compound  symmetry  case  functional  (V − V_0)/V_0 [%]
PbZn₄Te₅  R3̄m  at 2 GPa  r2SCAN  -3.239
scheelite-type YVO4  I41/a  at 6 GPa  HSE06  -3.560
GeSn₈C  R3m  at 1.5 GPa  r2SCAN  -2.863
Ca₄Ti₃O₁₀  I4/mmm  at 20 GPa  HSE06  -8.920